First-principles data

langasite-type La3Ga5HfO14
functional: HSE06
ion-clamped dielectric constant: 3.63
index of refraction: 1.90
birefringence magnitude: 0.023
sub-bandgap reflectance: 0.097
electronic contribution to the polarizability: 34.3 Å³ per formula unit

CsGdMnSe3 (Cmcm, No. 63)
functional: r2SCAN+rVV10
high-frequency edge of the phonon DOS: 263 cm^-1
frequency of the uppermost LO branch as q → 0: 263 cm^-1
⟨ωph⟩: 122 cm^-1
Debye temperature from the mean phonon frequency: 234 K
width of the largest phonon bandgap: 10 cm^-1
zero-point vibrational energy (ZPVE): 22.7 meV/atom

Ba3MgSb2O9 (P63/mmc), holes
functional: HSE06 with spin–orbit coupling
thermopower at 300 K for a doping level of 1e+18 cm⁻³: 612 μV/K
thermopower at 300 K for a doping level of 1e+19 cm⁻³: 417 μV/K
thermopower at 300 K for a doping level of 1e+20 cm⁻³: 243 μV/K
thermopower at 300 K for a doping level of 1e+21 cm⁻³: 132 μV/K

MgAgP (F-43m)
functional: r2SCAN
mean longitudinal optical phonon energy: 35 meV

KAg2PS4 (I-42m, No. 121)
functional: r2SCAN
heat capacity per unit mass at constant volume and 298 K: 0.433 J/(g K)

ordered Ba0.5Sr0.25Ca0.25S (P2/m, No. 10), at T = 300 K
functional: r2SCAN+rVV10
κL,a: 4.5 W m-1 K-1
b-axis lattice thermal conductivity: 5.2 W m-1 K-1
lattice part of the thermal conductivity along c: 4.5 W m-1 K-1

Sr2Bi2O2Se3 (C2/m)
functional: r2SCAN with spin–orbit coupling
remark: The undoped crystal's own electrons and holes change the coefficient by 10 μV/K or more up to 10¹⁸ per cm³ at 900 K, and the second set's often at heavier doping and lower temperature too. Those values hang on the gap, and on giving electrons and holes the same relaxation time. r2SCAN usually makes a gap too narrow. HSE06 gives these bands a gap of 1.25 eV
intrinsic charge-carrier density (ni, 600 K): 3.7e+15 cm⁻³
intrinsic charge-carrier density (ni, 900 K): 2.1e+17 cm⁻³

BaP10 (Cmc21), electrons
functional: HSE06 with spin–orbit coupling
thermopower at 300 K for a doping level of 1e+18 cm⁻³: -635 μV/K
thermopower at 300 K for a doping level of 1e+19 cm⁻³: -437 μV/K
thermopower at 300 K for a doping level of 1e+20 cm⁻³: -244 μV/K
thermopower at 300 K for a doping level of 1e+21 cm⁻³: -82 μV/K

NbAs (I4_1md, No. 109)
functional: r2SCAN with spin–orbit coupling
remark: The undoped crystal's own electrons and holes change the coefficient by 10 μV/K or more up to 10²⁰ per cm³ at 300 K, up to 10²⁰ at 600 K and up to 10²¹ at 900 K, and the second set's often at heavier doping and lower temperature too. Those values, of which some even have their sign reversed, hang on the overlap, and on giving electrons and holes the same relaxation time. r2SCAN can close a real gap. HSE06 gives these bands no gap
intrinsic charge-carrier density (ni, 300 K): 4.4e+19 cm⁻³
intrinsic charge-carrier density (ni, 600 K): 1.4e+20 cm⁻³
intrinsic charge-carrier density (ni, 900 K): 3e+20 cm⁻³

Ba2Ca2P2O (I4/mmm), at 300 K
functional: r2SCAN+rVV10
median phonon MFP for thermal transport: 60 nm
median vg (heat carriers): 2.6 km s⁻¹
median lifetime of heat-carrying phonons: 22 ps

monoclinic NaSbS2 (C2/c)
functional: r2SCAN
ion-clamped dielectric constant: 6.84
ionic dielectric constant: 17.2
index of refraction: 2.62
birefringence magnitude: 0.583
sub-bandgap reflectance: 0.200
electronic contribution to the polarizability: 15.4 Å³ per formula unit

Li8PbO6 (R-3, No. 148), at T = 300 K
functional: r2SCAN
lattice contribution to the thermal conductivity: 3.9 W m-1 K-1
lattice contribution to thermal conductivity in the isotopically pure limit: 3.9 W m-1 K-1
lattice contribution to the thermal conductivity with 100 nm grains: 2.9 W m-1 K-1
lattice component of thermal diffusivity: 1.2 mm²/s
volumetric heat capacity at constant volume: 3.35 MJ/(m³ K)
heat-capacity-weighted phonon–phonon linewidth in per cent of frequency: 6.5